{"compound": "inverse Heusler Mn2FeAl", "space_group": "F-43m", "method": "DFT-r2SCAN", "remark": "doubtful", "formation energy [eV/atom]": 0.0}
{"compound": "Ba₄Sr₄SiGe₃", "space_group": "P4̄3m, No. 215", "method": "DFT-PBEsol", "formation energy [eV/atom]": -0.4}
{"compound": "As2PTe3", "space_group": "Cm", "method": "r2SCAN+D3(BJ)", "formation energy [eV/atom]": 0.1}
{"compound": "Rh₃In₃Ga", "space_group": "R3̄m, No. 166", "method": "DFT (LDA)", "remark": "doubtful: it includes the strain energy of another functional's geometry", "formation energy [eV/atom]": -0.4}
{"compound": "MnNi₃Zn₂", "space_group": "P3̄m1, No. 164", "method": "DFT-PBEsol", "formation energy [eV/atom]": -0.2}
{"compound": "Sr₂MgAu", "space_group": "P4/mmm, No. 123", "method": "DFT-r2SCAN", "formation energy [eV/atom]": -0.4}
{"compound": "Ta₆NbWC₄N₄", "space_group": "Fmm2, No. 42", "method": "r2SCAN+SOC", "remark": "doubtful: it includes the strain energy of another functional's geometry", "formation energy [eV/atom]": -0.8}
{"compound": "SrPt₄Sb₆", "space_group": "C2/c, No. 15", "method": "TPSS", "remark": "doubtful: it includes the strain energy of another functional's geometry", "formation energy [eV/atom]": -0.6}
{"compound": "Ca2Pd6Sn", "space_group": "P-3m1", "method": "DFT-r2SCAN", "formation energy [eV/atom]": -0.6}
{"compound": "Al₃Ga₃PAs₅", "space_group": "R3, No. 146", "method": "DFT-PBEsol", "formation energy [eV/atom]": -0.4}
{"compound": "Sc₃Cu₂", "space_group": "P4/mmm, No. 123", "method": "r2SCAN+D3(BJ)-ATM", "remark": "doubtful: it includes the strain energy of another functional's geometry", "formation energy [eV/atom]": -0.2}
{"compound": "Ac₂La₄O₈IBr", "space_group": "I4/mmm, No. 139", "method": "DFT-PBEsol", "formation energy [eV/atom]": -3.3}
{"compound": "Au₈In₂Ge", "space_group": "Immm, No. 71", "method": "TM", "remark": "doubtful: it includes the strain energy of another functional's geometry", "formation energy [eV/atom]": 0.0}
{"compound": "LaPdGaAl", "space_group": "R3m, No. 160", "method": "PET-OMAD-S (machine-learned potential)", "formation energy [eV/atom]": -0.7}
{"compound": "LaZnAsN", "space_group": "R3m, No. 160", "method": "r2SCAN+SOC", "remark": "doubtful: it includes the strain energy of another functional's geometry", "formation energy [eV/atom]": -0.9}
{"compound": "Zr₄CoNi", "space_group": "I422, No. 97", "method": "DFT-HSE06", "remark": "doubtful: it includes the strain energy of another functional's geometry", "formation energy [eV/atom]": -0.1}
{"compound": "Sn2SSe", "space_group": "Pmc21", "method": "DFT (LDA)", "remark": "doubtful: it includes the strain energy of another functional's geometry", "formation energy [eV/atom]": -0.5}
{"compound": "BaHfAu₂Ga₂", "space_group": "P6̄m2, No. 187", "method": "PET-OMAD-S (machine-learned potential)", "formation energy [eV/atom]": -0.6}
{"compound": "Zr5TiZn6", "space_group": "Cmmm", "method": "DFT-HSE06", "remark": "doubtful: it includes the strain energy of another functional's geometry", "formation energy [eV/atom]": -0.3}
{"compound": "TiGeTe₄", "space_group": "Cmc2₁, No. 36", "system": "atomically thin sheet, 1 layer thick", "method": "HSE06+D3(BJ)", "remark": "doubtful: it includes the strain energy of another functional's geometry", "formation energy [eV/atom]": -0.3}
{"compound": "ordered Ta₀.₂₅Nb₁.₇₅O₃", "space_group": "R3, No. 146", "method": "DFT-HSE06", "formation energy [eV/atom]": -2.5}
{"compound": "ScTiCo₂", "space_group": "P4/mmm, No. 123", "method": "PET-OMat-S (machine-learned potential)", "formation energy [eV/atom]": -0.4}
{"compound": "In₂GaP₂Sb", "space_group": "Cm, No. 8", "method": "DFT-HSE06", "formation energy [eV/atom]": -0.3}
{"compound": "Sc₃Zr₃MnSb₂", "space_group": "P6̄2m, No. 189", "method": "PET-OMat-S (machine-learned potential)", "formation energy [eV/atom]": -0.5}
{"compound": "Pd₄Au₃In₂", "space_group": "C2/m, No. 12", "method": "AM05", "remark": "doubtful: it includes the strain energy of another functional's geometry", "formation energy [eV/atom]": -0.4}
{"compound": "KRhTe₂", "space_group": "R3m, No. 160", "method": "DFT-PBEsol", "formation energy [eV/atom]": -0.6}
{"compound": "PdIn₂", "space_group": "I4/mcm, No. 140", "method": "DFT-PBEsol", "formation energy [eV/atom]": -0.4}
{"compound": "ordered Hf₀.₅Zr₂.₅In₄", "space_group": "Cmmm, No. 65", "method": "DFT-PBEsol", "formation energy [eV/atom]": -0.2}
{"compound": "SrSnS₂", "space_group": "Pmn2₁, No. 31", "method": "DFT-r2SCAN", "remark": "doubtful: it includes the strain energy of another functional's geometry", "formation energy [eV/atom]": -1.4}
{"compound": "Cu₂ZnBr₄", "space_group": "P4̄2m, No. 111", "method": "BLYP", "formation energy [eV/atom]": -0.7}
{"compound": "RuNi4Al5", "space_group": "P4/mmm", "method": "DFT (LDA)", "remark": "doubtful: it includes the strain energy of another functional's geometry", "formation energy [eV/atom]": -0.7}
{"compound": "CsAcS₂", "space_group": "R3m, No. 160", "method": "mBEEF", "remark": "doubtful: it includes the strain energy of another functional's geometry", "formation energy [eV/atom]": -2.1}